Simulation summary

r²SCAN+rVV10 predicts that one NO molecule in As2Se3 in the amorphous state (guest stationary in the most stable position of one cell, its centre 2.76 Å from the nearest atom of the empty glass, nearest guest–host pair N–Se at 2.90 Å) (remark: a learned potential made the glass; the search can miss sites where the gas takes an electron or reacts) has a harmonic wavenumber of the guest with the glass held still (highest mode) of 1820 cm-1, a harmonic wavenumber of the guest with the glass held still (2nd highest mode) of 230 cm-1, a harmonic wavenumber of the guest with the glass held still (3rd highest mode) of 180 cm-1, a harmonic wavenumber of the guest with the glass held still (4th highest mode) of 150 cm-1, a harmonic wavenumber of the guest with the glass held still (5th highest mode) of 90 cm-1 and a harmonic wavenumber of the guest with the glass held still (6th highest mode) of 60 cm-1.

r²SCAN+rVV10 gives one Ne atom in amorphous Sc2O3 (at one cell's lowest site, centred 2.47 Å from the nearest atom of the undisturbed glass, closest contact Ne to O 2.54 Å, at rest) (remark: a learned potential made the glass) a harmonic wavenumber of the guest with the glass held still (highest mode) of 240 cm-1, a harmonic wavenumber of the guest with the glass held still (2nd highest mode) of 200 cm-1 and a harmonic wavenumber of the guest with the glass held still (3rd highest mode) of 90 cm-1.

r²SCAN+rVV10 predicts that one H2O molecule in Nb2O5 in the amorphous state (at one cell's bottleneck, in a ring of 5 Nb and 5 O atoms, centred 1.65 Å from the nearest atom of the undisturbed glass, closest contact H to O 2.17 Å, at the transition state) (remark: a learned potential made the glass; bonds of the glass change; for the intact gas, which may also react with the glass; one of the path's saddles is unconfirmed, so the barrier may be too low; a lower path may be missing) has a harmonic wavenumber of the guest with the glass held still (highest mode) of 3680 cm-1, a harmonic wavenumber of the guest with the glass held still (2nd highest mode) of 3620 cm-1, a harmonic wavenumber of the guest with the glass held still (3rd highest mode) of 1560 cm-1, a harmonic wavenumber of the guest with the glass held still (4th highest mode) of 690 cm-1, a harmonic wavenumber of the guest with the glass held still (5th highest mode) of 520 cm-1 and a harmonic wavenumber of the guest with the glass held still (6th highest mode) of 410 cm-1.

r²SCAN+rVV10 predicts that one triplet O2 molecule in Ta2O5 in the amorphous state (guest stationary in the most stable position of one cell, its centre 2.5 Å from the nearest atom of the empty glass, nearest guest–host pair O–O at 2.65 Å) (remark: a learned potential made the glass; the search can miss sites where the gas takes an electron or reacts) has a harmonic wavenumber of the guest with the glass held still (highest mode) of 1620 cm-1, a harmonic wavenumber of the guest with the glass held still (2nd highest mode) of 210 cm-1, a harmonic wavenumber of the guest with the glass held still (3rd highest mode) of 170 cm-1, a harmonic wavenumber of the guest with the glass held still (4th highest mode) of 120 cm-1, a harmonic wavenumber of the guest with the glass held still (5th highest mode) of 90 cm-1 and a harmonic wavenumber of the guest with the glass held still (6th highest mode) of 50 cm-1.